{"compound": "Ba3Ru2O7", "space_group": "I4/mmm", "method": "MACE-MPA-0 (machine-learned potential)", "bulk modulus [GPa]": 112}